Calculated properties

Task: estimate the GGA-PBEsol result for random substitution of silicon by molybdenum in MoSi2 (molybdenum disilicide) [I4/mmm] (5.8 defects per 100 lattice sites, i.e. 9% of the Si sublattice).
Answer: typical Mo–Mo nearest-neighbor distance 2.75 Å, typical nearest-neighbor distance from Mo to Si 2.57 Å and typical Si–Si nearest-neighbor distance 2.60 Å